Simulation summary

Formula  Symmetry  System  Functional  Formation energy E_f [eV]
Mo3WS8  #25  neutral native Mo interstitial, 24-atom supercell, referenced to the pure elements  rev-vdW-DF2  2.4